With GW (G0W0@r²SCAN), we obtain for rhombohedral La₂Se₃ (dilanthanum triselenide) in R3̄c, No. 167 a calculated VBM–CBM gap of 3.7 eV. Experimentally, La2Se3 (I-43d) has a band gap of 2.3 eV. Calculations on rhombohedral H₃OBr in R3m, No. 160 with DD-RSH-CAM yield a calculated VBM–CBM gap of 7.8 eV. With CAM-B3LYP+SOC, we obtain for tetragonal ordered Ba₀.₂₅Ca₀.₇₅Te in P4/mmm, No. 123 a calculated VBM–CBM gap of 4.6 eV. With hybrid DFT (HSE06), we obtain for Ga2SbTeSe3 in Cm a calculated VBM–CBM gap of 0.0 eV. Calculations on 3R-WS2 in R3m with DD-RSH-CAM yield a calculated VBM–CBM gap of 1.8 eV. Experimentally, WS2 (R3m) has an optical gap of 2.07 eV (3R). Calculations on monoclinic PtPdSe₄ in C2/m, No. 12 with PBEsol+DMFT yield a calculated VBM–CBM gap of 0.0 eV. Calculations on YWN3 in Pm with DFT (PBEsol) yield a calculated VBM–CBM gap of 0.7 eV. Calculations on half-Heusler TaPtGa with hybrid DFT (HSE06) yield a calculated VBM–CBM gap of 1.6 eV.